Calculated properties

Fe2InCl8 (Cm) was studied in r2SCAN+U+rVV10, where its electron density-of-states effective mass equals 5.7 mₑ, its effective density of states in the conduction band at 300 K equals 3.4e+20 cm⁻³, its energy separation to the next conduction band of the same spin equals 0.03 eV, its energy separation to the opposite-spin conduction band minimum equals 1.62 eV, its hole effective mass m$_p$* equals 9.2 mₑ and its density of states effective mass of holes equals 7.4 mₑ. Within r2SCAN, Ni$_3$Sb$_2$Se$_2$ (C2/m, monoclinic) is found to have a bare intraband plasma frequency ħω_p of 4.07 eV, a minimum principal-axis bare plasma energy ħω_p,min of 3.25 eV, an energy of the lowest-lying plasmon of 18.80 eV, a localized surface plasmon resonance quality factor −ε$_1$/ε$_2$ at 633 nm of 0.29, a solar absorptance of an opaque sample of 38 % and a T$_{lum}$ (film thickness 10 nm) of 25 %. the Fe-Co compound FeCo$_2$ (I4/mmm, tetragonal) was studied in r2SCAN, where its Fe 3d PDOS at E$_F$ (states/eV/Fe atom) equals 0.25 and its Co 3d PDOS at E$_F$ (states/eV/Co atom) equals 0.67. the Y-Co-Ga compound Y$_2$CoGa$_8$ (P4/mmm, tetragonal) was studied in r2SCAN, where its width of the hyperbolic region equals 0.00 eV and its interband ε$_2$ averaged over 800–2500 nm equals 38.